First-principles data

| compound | space group | case | theory | remark | energy of formation [eV] |
|---|---|---|---|---|---|
| orthorhombic ordered Mg0.25Cd0.25Zn0.5S | Amm2 | neutral vacant Cd site (Va_Cd), supercell size: 32 atoms, reference: pure elements | PBEsol | - | 3.91 |
| cubic Hf3InN4 | Pm-3m | neutral vacant Hf site (Va_Hf), supercell size: 32 atoms, reference: pure elements | PET-MAD-S 1.6 (machine-learned potential) | - | 1.77 |
| triclinic ordered Sb2S0.5Se1.5Te | P1 | neutral antisite S on the Se sublattice (S_Se) (site 1 of 3), supercell size: 30 atoms, reference: pure elements | rev-vdW-DF2 | - | -0.08 |
| triclinic Ga6AlAs6Sb | P1 | neutral vacant Ga site (Va_Ga) (site 2 of 6), supercell size: 28 atoms, reference: pure elements | PBE | doubtful: it includes the strain energy of another functional's geometry | 2.83 |